DFT results

CF2 adsorbed on amorphous SiO2 with 4.1 OH per nm², coverage 0.69 per nm², intact; CCSD(T)-corrected RPA+rSE//r2SCAN+rVV10 (remark: not checked against measurements; one small patch, and a learned potential made the glass; the surface is metastable, as it has a lower form; at best metastable, as a reacted form is lower in r2SCAN+rVV10); binding energy to the surface (negative if bound): -0.44 eV
GaMe3 adsorbed on fluorinated monoclinic HfO2(-111), with 18.3 F per nm², molecular adsorption, coverage 0.76 nm⁻²; RPA@PBEsol//r2SCAN+rVV10 (remark: not checked against measurements; the surface is metastable, as it has a lower form); binding energy to the surface (negative if bound): -0.44 eV